DFT results

We ran MS2 on a sheet of Hf2TaNbSe8 (remark: doubtful: it includes the strain energy of another functional's geometry) and found that its energy of mixing from HfTaSe4 and HfNbSe4 as such sheets is -1.082 meV/atom.